DFT results

Calculations on the (100) surface of CoMgO2 (Pmn2_1) (6.6 Å film) with DFT-PBE (remark: not the ground state) yield a net magnetization of 0.75 μ_B/atom. With DFT-PBE, we obtain for a (100) film of RhCo (about 8 Å thick ({0001} on the underlying hexagonal axes)) a net magnetization of 1.24 μ_B/atom.